W (#229), B at a vacancy trap site, boron with 5 W in its first coordination shell by r2SCAN meta-GGA -> lowest of the three local vibrational mode energies of B (host atoms fixed) 40 meV, ħω_2 of B in the frozen host (ω1 ≤ ω2 ≤ ω3) 44 meV, ħω_max of the three B modes (fixed host) 44 meV
H2O on the clean rutile GeO2(110) surface, molecular adsorption, coverage 0.93 nm⁻² by r2SCAN+rVV10 -> adsorption-induced deformation energy of the surface 0.46 eV, energy cost of distorting the adsorbate from its free geometry to its adsorbed geometry 0.14 eV, interaction energy between the deformed adsorbate and the deformed surface -2.04 eV, nonlocal vdW term of the adsorption energy -0.17 eV, change in zero-point energy upon adsorption 0.11 eV, highest-frequency harmonic mode of the adsorbate 3778 cm⁻¹
adsorbed tantalum cluster of 4 atoms on single-layer WS2 by r2SCAN+rVV10 (remark: this method missed its lab check; reactions weren't searched for, so a lower one may exist) -> energy of a surface-bond-breaking form relative to the ground-state intact form -4.17 eV
NH2/NH-terminated amorphous Si3N4 (4.3 NH2/nm², 4.3 NH/nm²), reaction N-H* + Mo(MeCp)(CO)2(NO) → N-Mo(CO)2(NO)* + MeCpH (Mo(MeCp)(CO)2(NO) = dicarbonyl(methylcyclopentadienyl)(nitrosyl)molybdenum) at a full inhibitor layer of acetic acid (bound by AcOH + NH2* → C2H3O2* + NH3; 4.3 per nm²), less one molecule per cell,, 1.16 nm² supercell by ωB97M-V//r2SCAN+rVV10 (remark: not checked against measurements; its edge-sharing tetrahedra may be unusually reactive; one patch of a glass that a learned potential made; the slab has a lower form) -> TS energy relative to separated reactants 1.73 eV, ΔE‡ (from the adsorbed state) 2.70 eV, change in transition-state energy due to the inhibitor (inhibited − uninhibited, most favorable site on each) 0.87 eV, reaction energy to the adsorbed products, relative to the separated reactants 1.02 eV, reaction energy from the separated reactants to the separated products 1.03 eV
methylated a-SiO2 slab modeling SiOCH, bearing 2.8 Si-CH3 groups and 1.4 OH groups per nm², NH3 adsorbed on a full inhibitor layer of bis(dimethylamino)dimethylsilane (bound by SiMe2(NMe2)2 + H* → SiC4H12N* + C2H7N; 0.7 per nm²), 1.45 nm² supercell by r2SCAN+rVV10 (remark: one patch of a glass that a learned potential made; the slab may have a lower form) -> change in the cell's dipole moment on adsorption (positive if its positive end points outward) -0.11 e Å, ZPVE contribution to the adsorption energy 0.05 eV, harmonic adsorption entropy at 250 °C and 1 bar -106 J/(mol K)
clean (100) surface of MgO, surface O atom (bonded to 5 Mg, and to Si of the adsorbate; 0.1 Å above the adsorbate-free surface's top heavy atom) beside reacted trisilylamine (rearranged), coverage 0.71 × 10¹⁴ cm⁻² by r2SCAN on r2SCAN+rVV10 geometries (remark: other products may be lower) -> Bader atomic charge q(O) in the electronic ground state -1.67 e, net Bader charge of the core-ionized oxygen atom, core-hole charge included -0.97 e
amorphous HfO2 with 6.7 OH per nm², C atom (bonded to 3 H and N; one of 8 alike) of intact adsorbed Zr(NMe2)4, coverage 0.84 per nm² by HSE06 ΔSCF on r2SCAN+rVV10 geometries (remark: its lab check passed, but had no case like this; one small patch, and a learned potential made the glass; at best metastable, as a reacted form is lower; a bond of the surface opens) -> C 1s BE (vs. E_vac of the adsorbate-free surface, one-point calibration to experiment) 290.40 eV
CH2CHCHCO on Ir(211) by optB88-vdW//rev-vdW-DF2 (remark: the same calculation in rev-vdW-DF2 missed its lab check on binding energies) -> ΔG_ads (harmonic approximation, 200 °C, 10 Pa) -2.01 eV, ΔG_ads (harmonic approximation, 300 °C, 10 Pa) -1.72 eV, ΔG_ads (harmonic approximation, 400 °C, 10 Pa) -1.43 eV
gas-phase dissociative electron attachment e⁻ + IrCp(NCMe) → Ir(NCMe)⁻ (as loosely held pieces) + Cp, NCMe: acetonitrile by r2SCAN-D4//ωB97X-D3(BJ) (remark: not checked against measurements) -> thermochemical threshold at 0 K 2.86 eV
dissociative electron attachment to gas-phase AsBr producing As⁻ and Br by B2GP-PLYP-D3(BJ)//ωB97X-D3(BJ) (remark: not checked against measurements) -> thermochemical threshold at 0 K 1.88 eV
low-density a-InGaZnO4 (ρ = 5.24 g/cm³), Ga atom (neighbours O at 1.82, 1.83 and 1.83 Å; nearest metal Zn at 2.77 Å; 1.51 Å from the defect) with the most spin in its sphere at an O vacancy (charge +1; the missing O was bonded to 1 Ga and 2 Zn; nearest metals Ga at 1.5 Å, Zn at 1.8 Å, Zn at 2.1 Å, Zn at 3.4 Å and Ga at 3.6 Å) by LAK on r2SCAN geometries (remark: not checked against measurements; a learned potential made the glass; the isotropic part lacks core polarization; this form is never the stable one in HSE06) -> ⁶⁹Ga isotropic hyperfine coupling constant 931 MHz, ⁶⁹Ga hyperfine tensor eigenvalue closest to zero 873 MHz, ⁶⁹Ga hyperfine tensor eigenvalue of second-largest magnitude 875 MHz, ⁶⁹Ga hyperfine tensor eigenvalue of greatest magnitude 1045 MHz
gaseous WOS2, name: oxodisulfidotungsten by ωB97M-V without VV10//ωB97X-D3(BJ) -> dipole moment 3.99 D
substitutional Sn on an In site with added H near the amorphous Al2O3/amorphous In3GaZn2O8 interface, distance from interface 1 into the amorphous In3GaZn2O8: 2.4 Å by HSE06 hybrid DFT (remark: one site in one model) -> integrated spin density in charge state +2 0.00 Bohr magnetons
In2O3 in the amorphous state, In atom (bonded to 7 O at 2.19 to 2.42 Å), defect-free, melt-quenched sample 4 by LAK on r2SCAN geometries (remark: such values missed their lab check, which had only other elements; a learned potential made the glass; the sign means little, as η is near 1) -> ¹¹⁵In quadrupole coupling C_Q (eQV_zz/h) 146 MHz
isolated Mo_ad on Ru(0001) with a 1/4 ML N adlayer by r2SCAN+rVV10 (remark: not checked against measurements; the slab's magnetism may be an artefact; the added element's arrangement is assumed) -> hopping barrier along the easiest diffusion direction 0.620 eV
fluorinated α-Al2O3(0001) with 15.3 F/nm², reaction Al(CH3COO)* + 2 F* → Al vacancy + AlF2(CH3COO)(g) at a top Al atom (originally bonded to 3 O and 3 F), 1.37 nm² surface cell by HSE06-D3(BJ)//r2SCAN+rVV10 (remark: not checked against measurements) -> desorption energy (E_des) of the etch product 3.51 eV
B20 RuSi, O interstitial defect by r2SCAN meta-GGA -> shortest O–Si separation, defect charge 0 1.72 Å
reaction Ta(HN(CH3)2)N* → TaN* + HN(CH3)2* on N-terminated ε-TaN(10-11) by rev-vdW-DF2 (remark: this method puts whole depositions too far uphill) -> ΔE_rxn (species adsorbed separately) -0.17 eV
gas-phase dissociation SbH2(tBu)⁻ → SbH2 + tBu⁻ by ωB97M-V//ωB97X-D3(BJ) (remark: not checked against measurements; the ion is at best metastable) -> dissociation energy D_0 1.61 eV
amorphous multicomponent oxide with In, Ga and Zn cations in a mole ratio of 3:1:2, O atom (bonded to 2 In, 1 Ga and 1 Zn; 3.26 Å from the defect) at interstitial H (charge -1; as H on metal; nearest metals In at 1.8 Å, In at 2.0 Å, In at 2.8 Å, In at 3.0 Å and In at 3.4 Å) by r2SCAN meta-GGA (remark: such values missed their lab check; a learned potential made the glass; usually not the lowest form at this charge; includes a lasting rearrangement of the glass) -> C_Q(¹⁷O) 2.31 MHz, asymmetry parameter η of the electric field gradient tensor 0.40
gas-phase ion-pair formation e⁻ + OEt → C2H5⁺ + O⁻ + e⁻, parent molecule: ethoxyl radical by B2GP-PLYP-D3(BJ)//ωB97X-D3(BJ) (remark: not checked against measurements; a structure keeps a stray imaginary mode) -> thermochemical threshold at 0 K 10.55 eV
NO on clean Si(100)-p(2×2) with buckled dimers, molecular adsorption, coverage 0.85 nm⁻² by HSE06-D3//r2SCAN+rVV10 (remark: the same calculation in r2SCAN+rVV10 missed its lab check) -> adsorption energy, defined as E(adsorbate/surface) − E(surface) − E(free adsorbate) -1.92 eV
unsupported (001) nanosheet comprising 6 cationic layers of orthorhombic Pca21-Hf0.5Zr0.5O2, polar axis c, Hf and Zr in alternate planes, 1×2 cell, with 2 × (OH⁻ added on the positive face and H⁺ added on the negative face), doped with 2 Y for Hf and 1 O vacancy per 53 Å² cell, dopants in the outermost cation layer at the polarization's negative face by LDA on r2SCAN+rVV10 geometries (remark: not checked against measurements) -> solution energy relative to bixbyite Y2O3 and monoclinic HfO2 -0.477 eV per Y
LaPdSb2 (#129), r2SCAN lattice parameters and atomic positions by r2SCAN meta-GGA (remark: without dispersion, so weakly bound layers or chains may lie too far apart) -> ⟨vF⟩ 5.19 ×10⁵ m/s
SiGe (F-43m) with P on 6.25% of the Si sites (1.5×10²¹ cm⁻³), ordered alloy, periodic array of neutral dopants, at the undoped r2SCAN lattice, no spin-orbit coupling by HSE06 on r2SCAN geometries (remark: not checked against measurements) -> change in VBM energy due to doping, with the host atom cores as reference -0.104 eV, unfolded weight at the valence band edge Ev 97 %, fraction of the valence band edge state on phosphorus 2.7 %, CBM shift upon doping, with host-core alignment -0.130 eV, spectral weight PKm(k) of the conduction band edge state 96 %, P-projected weight of the conduction-band edge 6.9 %
hydroxylated wurtzite ZnO(0001), with 5.6 bridging OH per nm², C atom (bonded to N and 2 C) of intact adsorbed aniline, coverage 0.92 per nm² by PBEsol ΔSCF on r2SCAN+rVV10 geometries (remark: the slab has an unscreened polarization field; the slab's own field lowers the top's lines by roughly 0.2 eV against the substrate's; a bond of the surface opens) -> C 1s BE (vs. E_vac of the adsorbate-free surface, one-point calibration to experiment) 289.71 eV
interstitial Cu in amorphous Al2SiO5, charge state q = 0, arithmetic mean over cells by r2SCAN meta-GGA (remark: a learned potential made the glass) -> Bader charge on the copper (Cu) atom before migration 0.14 e, total spin magnetic moment at the initial NEB endpoint 1 Bohr magnetons, Cu nearest-neighbor distance before migration 1.95 Å, E_strain(IS) of the amorphous host, migration 0.80 eV
Mg-doped rutile TiO2 with 1 Mg replacing Ti and 1 O vacancy per 8 formula units, lowest-energy configuration found, (110) film epitaxially strained to RuO2, space group P1, ideal rutile axes with a ≤ b, single domain at 0 K and constant strain by DFT (PBEsol) (remark: the same calculation in r2SCAN+rVV10 missed its lab check; for one orientation of the dopants; the cell is polar, so this may be a frozen ferroelectric's response; undoped rutile TiO2 comes out much too soft) -> static relative permittivity εr (lowest principal value) 53.3, intermediate principal value of the static permittivity tensor 94.5, max. principal static k-value 238
ZnTe, As dopant on a Zn site, atoms exchanged with reservoirs of the pure elements by rev-vdW-DF2 with HSE06 band edges (remark: not checked against measurements) -> formation energy with the Fermi level at midgap 2.43 eV, defect charge state q (EF at midgap) 1 e
clean Cu(111), reaction HfI4 → HfI3* + I* at a full inhibitor layer of 3-hexyne (bound by hexyne → C6H9* + ½ H2; 2.7 per nm²), less one molecule per cell,, in-plane cell area 1.48 nm², pressure of the gas 10 Pa by transition-state theory on optB88-vdW//r2SCAN+rVV10 (remark: not checked against measurements; the inhibitors move aside, over an unknown barrier; with estimated vibrations) -> Arrhenius parameter Ea for the rate constant from the adsorbed state at 250 °C 0.10 eV, decadic logarithm of the rate coefficient in s⁻¹ for reaction out of the adsorbed state at 250 °C 12.2, log10 of the rate constant of the reverse reaction in s⁻¹ at 250 °C 9.0, log10 of the reactive sticking probability at 250 °C 0.0
Al(CH3)3Br* + TiBr3* ⟶ Al(CH3)2Br* + Ti(CH3)Br3* step at the Al-terminated γ-TiAl (110) slab by optB88-vdW//rev-vdW-DF2 (remark: this method puts whole depositions too far uphill) -> ΔE_rxn (species adsorbed separately) -0.69 eV
dissociative electron attachment to gas-phase IrCl3(OH) yielding IrCl2(OH)⁻ + Cl by ωB97M-V//ωB97X-D3(BJ) (remark: not checked against measurements) -> thermochemical threshold at 0 K -0.81 eV